Simulation summary

| Compound | Space group | Case | Functional | Remark | Defect formation enthalpy ΔHf [eV] |
|---|---|---|---|---|---|
| GdV4Mn3O12 | Im-3 | neutral Mn vacancy (Vac_Mn), 40 atoms per supercell, pure elements as reference | r²SCAN | doubtful: it includes the strain energy of another functional's geometry | 1.64 |
| SnGe7Si4 | Pm | neutral H in an interstitial position (H_i), 24 atoms per supercell, pure elements as reference | SevenNet-0 (machine-learned potential) | - | 0.78 |
| CaY2Cu6 | P6/mmm | neutral Cu vacancy (V_Cu), 27 atoms per supercell, pure elements as reference | HSE06 | doubtful: it includes the strain energy of another functional's geometry | 0.61 |
| Cu2In2SiS6 | Cc | neutral Si vacancy (V_Si), 44 atoms per supercell, pure elements as reference | HSE06 | doubtful: it includes the strain energy of another functional's geometry | 4.67 |
| La2Pd4Ge3As | P4mm | neutral La vacancy (next to 8 Ge and 8 Pd), 30-atom cell, from the pure elements | GGA-PBEsol | - | 4.68 |
| CaLaAuCu | F-43m | neutral Au-on-La antisite, 32-atom cell, from the pure elements | PET-OMAD-S (machine-learned potential) | - | 1.42 |
| ZnInF5 | C2/c | neutral In vacancy (V_In), 28 atoms per supercell, pure elements as reference | HSE06 | doubtful: it includes the strain energy of another functional's geometry | 14.21 |
| Co2Ni3Cu | P-3m1 | neutral Ni vacancy, 36-atom cell, from the pure elements | BEEF-vdW | doubtful: it includes the strain energy of another functional's geometry | 1.30 |